Simulation summary

With HSE, we obtain for SrBi$_{4}$Te$_{4}$ (space group P$\bar{3}$m1) a calculated band gap of 0.00 eV.